Computed values

Sc2AsTe (space group #194), neutral As interstitial (As_i), periodic cell with 32 atoms
functional: HSE06
remark: doubtful: the average over energy may be far from the value at the Fermi level itself, and can even change the other way
electronic density of states near the Fermi level (within about 0.4 eV): 0.386 states/eV per atom

La2PtCu3Al4 (space group #115), Cd on the Al site (CdAl) (site 2 of 3), 1-in-16 replacement
functional: rev-vdW-DF2
electronic density of states near the Fermi level (within about 0.4 eV): 0.657 states/eV per atom

MgIrP (space group P21/c), Pt substituting for Ir, 12.5% Pt
functional: r2SCAN+rVV10
electronic density of states near the Fermi level (within about 0.4 eV): 0.209 states/eV per atom

Sr3Pt4Ga7 (space group P-1), neutral Ga vacancy (5-fold site), 28-atom cell
functional: r2SCAN
electronic density of states near the Fermi level (within about 0.4 eV): 0.400 states/eV per atom

Ti3Fe (space group #63)
functional: HSE12s
electronic density of states near the Fermi level (within about 0.4 eV): 0.912 states/eV per atom

TiMoReS6, neutral S vacancy (VS) (next to 2 Mo and 1 Ti) in a sheet, periodic cell with 27 atoms
functional: r2SCAN
electronic density of states near the Fermi level (within about 0.4 eV): 0.229 states/eV per atom

Sc7Ge2Te2 (space group #44)
functional: optB88-vdW
electronic density of states near the Fermi level (within about 0.4 eV): 1.037 states/eV per atom

Re6Fe6AlGa3 (space group #42)
functional: PBEsol
electronic density of states near the Fermi level (within about 0.4 eV): 0.943 states/eV per atom
spin polarization near E_F: -15.73 %
largest atomic spin magnetic moment: 2.238 μB

Ni2Co4PdPt (space group #6)
functional: r2SCAN
electronic density of states near the Fermi level (within about 0.4 eV): 0.839 states/eV per atom
spin polarization near E_F: -67.34 %
largest atomic spin magnetic moment: 1.947 μB

Ta2Nb9 (space group #12)
functional: WC
electronic density of states near the Fermi level (within about 0.4 eV): 1.426 states/eV per atom

Ti3MoC3 (space group #63), Si on the C site (SiC) (site 2 of 2), 1-in-12 replacement
functional: HSE06
electronic density of states near the Fermi level (within about 0.4 eV): 0.243 states/eV per atom

MgPt5As (space group P4/mmm), Cd substituting for Mg, 1 in 4
functional: HSE06
electronic density of states near the Fermi level (within about 0.4 eV): 0.332 states/eV per atom

Ca5Ag2Cd (space group #69)
functional: PBEsol
electronic density of states near the Fermi level (within about 0.4 eV): 0.716 states/eV per atom

Ta2Mo2S3Se5 (space group #156)
functional: optB88-vdW
electronic density of states near the Fermi level (within about 0.4 eV): 0.380 states/eV per atom

TaMn4Ru (space group #216), Cu on the Ru site (CuRu), 1-in-4 replacement
functional: PBEsol
remark: doubtful: the average over energy may be far from the value at the Fermi level itself, and can even change the other way
electronic density of states near the Fermi level (within about 0.4 eV): 1.247 states/eV per atom

YHfZn2 (space group #123), Cd on the Zn site (CdZn), 1-in-16 replacement
functional: PBEsol
electronic density of states near the Fermi level (within about 0.4 eV): 0.723 states/eV per atom